Simulation summary

GaAlBAs3 (space group C2221)
functional: PBEsol
me*: 0.34 mₑ

monoclinic InGa2Al2Sb5 (space group Cm, no. 8)
functional: r2SCAN+rVV10+SOC
remark: doubtful
me*: 0.14 mₑ

rhombohedral NaLa2TaS6 (space group R3, no. 146)
functional: r2SCAN+D3(BJ)-ATM
remark: doubtful
me*: 1.82 mₑ

orthorhombic LiHfNO (space group Pmmn, no. 59)
functional: PBEsol
me*: 0.56 mₑ

rhombohedral ScLiO2 (space group R-3m, no. 166)
functional: PBEsol+U
me*: 0.56 mₑ

rhombohedral Sr2PdSe (space group R-3m, no. 166)
functional: r2SCAN
me*: 0.21 mₑ

rhombohedral PbBi2SnO6 (space group R3, no. 146)
functional: HSE06
remark: doubtful
me*: 0.89 mₑ

triclinic HfSnPtSeS5 (space group P1, no. 1)
functional: r2SCAN
remark: doubtful
me*: 0.86 mₑ